DFT results

1. amorphous In-Ga oxide (In:Ga = 1:2), O atom (bonded to 1 In and 2 Ga; 2.64 Å from the defect) at an O vacancy (charge +2; the missing O was bonded to 1 In and 2 Ga; nearest metals Ga at 1.7 Å, Ga at 2.0 Å, In at 2.5 Å, Ga at 3.0 Å and Ga at 3.0 Å): LAK on r2SCAN geometries (remark: such values missed their lab check; a learned potential made the glass) ¹⁷O quadrupolar coupling constant C_Q 5.27 MHz
2. amorphous-phase InGaZnO4, O atom (bonded to 1 In, 2 Ga and 1 Zn; 3.58 Å from the defect) at an O vacancy (charge +2; the missing O was bonded to 2 Ga and 1 Zn; nearest metals Zn at 2.1 Å, Ga at 2.4 Å, Zn at 2.9 Å, Ga at 2.9 Å and In at 3.1 Å): DFT-r2SCAN (remark: such values missed their lab check; a learned potential made the glass) ¹⁷O quadrupolar coupling constant C_Q -2.08 MHz, ηQ 0.40
3. amorphous Ga-Zn oxide (Ga:Zn = 2:1), O atom (bonded to 2 Ga and 1 Zn; 2.92 Å from the defect) at an O vacancy (charge 0; the missing O was bonded to 3 Ga; nearest metals Ga at 1.4 Å, Ga at 1.5 Å, Ga at 2.8 Å, Ga at 3.4 Å and Ga at 3.6 Å): LAK on r2SCAN geometries (remark: such values missed their lab check; a learned potential made the glass; includes a lasting rearrangement of the glass) ¹⁷O quadrupolar coupling constant C_Q 5.37 MHz
4. amorphous indium-zinc oxide (1:5 In:Zn), O atom (bonded to 4 Zn; 3.48 Å from the defect) at an O vacancy (charge 0; the missing O was bonded to 4 Zn; nearest metals Zn at 1.6 Å, Zn at 1.8 Å, Zn at 1.8 Å, Zn at 2.2 Å and Zn at 2.7 Å): DFT-r2SCAN (remark: such values missed their lab check; a learned potential made the glass; it may ionize in a larger cell) ¹⁷O quadrupolar coupling constant C_Q 2.83 MHz, ηQ 0.78
5. amorphous indium-zinc oxide (1:2 In:Zn), O atom (of a hydroxyl; neighbours Zn at 1.99 Å (which has 4 O), In at 2.23 Å (6 O), In at 2.35 Å (5 O); H at 0.980 Å; 0.98 Å from the defect) at interstitial H (charge -1; as a hydroxyl; nearest metals Zn at 2.2 Å, Zn at 2.2 Å, Zn at 2.6 Å, In at 2.7 Å and In at 2.9 Å): HSE06 on r2SCAN geometries (remark: such values missed their lab check; a learned potential made the glass; it may ionize in a larger cell; metals trap two of the electrons, and in HSE06 such forms are almost never as stable as charge +1) ¹⁷O quadrupolar coupling constant C_Q -5.62 MHz, ηQ 0.23
6. amorphous indium-gallium oxide (2:1 In:Ga), O atom (bonded to 1 In and 2 Ga at 1.84 to 2.04 Å), defect-free quenched configuration #6: DFT-r2SCAN (remark: such values missed their lab check; a learned potential made the glass) ¹⁷O quadrupolar coupling constant C_Q 5.40 MHz, ηQ 0.16
7. amorphous oxide with a metal composition of In:Ga:Zn = 3:1:1, O atom (neighbours Zn at 2.09 Å (which has 4 O), In at 2.19 Å (5 O), In at 2.25 Å (5 O), In at 2.31 Å (4 O); 2.42 Å from the defect) at an O vacancy holding one H (charge -1; as H on metal; the missing O was bonded to 2 In and 2 Zn; nearest metals Zn at 1.8 Å, Zn at 1.9 Å, In at 2.1 Å, In at 2.6 Å and Zn at 3.7 Å): DFT-r2SCAN (remark: such values missed their lab check; a learned potential made the glass; it may ionize in a larger cell; metals trap two of the electrons, and in HSE06 such forms are almost never as stable as charge +1) ¹⁷O quadrupolar coupling constant C_Q -1.15 MHz, ηQ 0.72
8. amorphous gallium-zinc oxide (1:5 Ga:Zn), O atom (bonded to 4 Zn; 3.89 Å from the defect) at an O vacancy holding two H (charge 0; as two H on metals; the missing O was bonded to 4 Zn; nearest metals Zn at 1.6 Å, Zn at 2.1 Å, Zn at 2.1 Å, Zn at 2.7 Å and Zn at 3.5 Å): LAK on r2SCAN geometries (remark: such values missed their lab check; a learned potential made the glass; includes a lasting rearrangement of the glass) ¹⁷O quadrupolar coupling constant C_Q 1.69 MHz
9. amorphous In-Ga-Zn oxide (In:Ga:Zn = 1:3:6), O atom (bonded to 1 In and 3 Zn at 1.95 to 2.09 Å), defect-free, quenched sample 6: HSE06 on r2SCAN geometries (remark: such values missed their lab check; a learned potential made the glass) ¹⁷O quadrupolar coupling constant C_Q -3.02 MHz
10. amorphous In-Ga-Zn oxide (In:Ga:Zn = 2:3:1), O atom (bonded to 2 In and 1 Ga at 1.82 to 2.17 Å), defect-free, quenched sample 3: DFT-r2SCAN (remark: such values missed their lab check; a learned potential made the glass) ¹⁷O quadrupolar coupling constant C_Q 4.52 MHz, ηQ 0.58
11. amorphous In-Ga oxide (In:Ga = 3:1), O atom (bonded to 4 In; 3.55 Å from the defect) (the lower in coupling of 2 such) at interstitial H (charge +1; as a hydroxyl; nearest metals In at 2.4 Å, In at 2.4 Å, In at 2.8 Å, In at 2.9 Å and In at 2.9 Å): HSE06 on r2SCAN geometries (remark: such values missed their lab check; a learned potential made the glass) ¹⁷O quadrupolar coupling constant C_Q -1.79 MHz
12. amorphous oxide with a metal composition of In:Ga:Zn = 3:2:1, O atom (bonded to 2 In and 2 Ga; 2.57 Å from the defect) at an O vacancy holding one H (charge +1; as H on metal; the missing O was bonded to 2 In and 1 Ga; nearest metals Ga at 1.8 Å, In at 2.2 Å, In at 2.3 Å, In at 3.6 Å and Ga at 3.7 Å): LAK on r2SCAN geometries (remark: such values missed their lab check; a learned potential made the glass) ¹⁷O quadrupolar coupling constant C_Q 0.97 MHz
13. amorphous indium-gallium oxide (1:5 In:Ga), O atom (bonded to 3 Ga at 1.85 to 1.89 Å) (the lower in coupling of 2 such), defect-free quenched configuration #4: HSE06 on r2SCAN geometries (remark: such values missed their lab check; a learned potential made the glass) ¹⁷O quadrupolar coupling constant C_Q 5.59 MHz
14. amorphous-phase In2O3, O atom (bonded to 4 In at 2.15 to 2.34 Å), defect-free quenched configuration #5: HSE06 on r2SCAN geometries (remark: such values missed their lab check; a learned potential made the glass) ¹⁷O quadrupolar coupling constant C_Q -3.31 MHz
15. amorphous indium-zinc oxide (1:3 In:Zn), O atom (bonded to 4 Zn; 3.81 Å from the defect) at an O vacancy (charge 0; the missing O was bonded to 1 In and 3 Zn; nearest metals In at 1.7 Å, Zn at 1.8 Å, Zn at 2.1 Å, Zn at 2.5 Å and In at 3.3 Å): HSE06 on r2SCAN geometries (remark: such values missed their lab check; a learned potential made the glass; it may ionize in a larger cell) ¹⁷O quadrupolar coupling constant C_Q 1.38 MHz
16. amorphous oxide with a metal composition of In:Ga:Zn = 5:1:6, O atom (bonded to 2 In and 2 Zn at 1.95 to 2.25 Å), defect-free quenched configuration #7: DFT-r2SCAN (remark: such values missed their lab check; a learned potential made the glass) ¹⁷O quadrupolar coupling constant C_Q -1.99 MHz, ηQ 0.84
17. amorphous Ga-Zn oxide (Ga:Zn = 1:1), O atom (bonded to 3 Ga; 3.60 Å from the defect) at interstitial H (charge +1; as a hydroxyl; nearest metals Zn at 2.3 Å, Ga at 2.6 Å, Ga at 2.6 Å, Zn at 2.6 Å and Zn at 2.7 Å): LAK on r2SCAN geometries (remark: such values missed their lab check; a learned potential made the glass) ¹⁷O quadrupolar coupling constant C_Q 5.83 MHz
18. amorphous gallium-zinc oxide (5:1 Ga:Zn), O atom (bonded to 2 Ga and 1 Zn; 2.79 Å from the defect) at an O vacancy (charge 0; the missing O was bonded to 3 Ga; nearest metals Ga at 1.3 Å, Ga at 1.4 Å, Ga at 3.0 Å, Ga at 3.2 Å and Ga at 3.5 Å): LAK on r2SCAN geometries (remark: such values missed their lab check; a learned potential made the glass; includes a lasting rearrangement of the glass) ¹⁷O quadrupolar coupling constant C_Q -5.38 MHz
19. amorphous oxide with a metal composition of In:Ga:Zn = 2:1:2, O atom (bonded to 1 In, 1 Ga and 1 Zn; to 2 In and 2 Zn without the defect; 2.87 Å from the defect) at interstitial H (charge -1; as a hydroxyl; nearest metals Zn at 2.6 Å, Zn at 2.7 Å, In at 2.7 Å, Ga at 3.0 Å and Zn at 3.2 Å): LAK on r2SCAN geometries (remark: such values missed their lab check; a learned potential made the glass; it may ionize in a larger cell; metals trap two of the electrons, and in HSE06 such forms are almost never as stable as charge +1; includes a lasting rearrangement of the glass) ¹⁷O quadrupolar coupling constant C_Q 4.12 MHz
20. amorphous In-Ga-Zn oxide (In:Ga:Zn = 2:1:3), O atom (bonded to 2 In and 2 Zn; 2.67 Å from the defect) at interstitial H (charge +1; as a hydroxyl; nearest metals Zn at 2.4 Å, Zn at 2.4 Å, In at 2.5 Å, In at 2.6 Å and In at 2.7 Å): HSE06 on r2SCAN geometries (remark: such values missed their lab check; a learned potential made the glass) ¹⁷O quadrupolar coupling constant C_Q 2.29 MHz
21. amorphous oxide with a metal composition of In:Ga:Zn = 1:4:1, O atom (bonded to 3 Ga; 2.85 Å from the defect) at interstitial H (charge -1; as H on metal; nearest metals Ga at 1.6 Å, Ga at 2.1 Å, In at 3.1 Å, Ga at 3.3 Å and Ga at 3.4 Å): LAK on r2SCAN geometries (remark: such values missed their lab check; a learned potential made the glass; usually not the lowest form at this charge; includes a lasting rearrangement of the glass) ¹⁷O quadrupolar coupling constant C_Q 5.02 MHz
22. amorphous indium-zinc oxide (1:1 In:Zn), O atom (bonded to 4 In; 3.35 Å from the defect) at interstitial H (charge -1; as H on metal; nearest metals Zn at 1.6 Å, Zn at 1.7 Å, In at 3.3 Å, Zn at 3.5 Å and In at 3.6 Å): HSE06 on r2SCAN geometries (remark: such values missed their lab check; a learned potential made the glass; usually not the lowest form at this charge) ¹⁷O quadrupolar coupling constant C_Q -2.72 MHz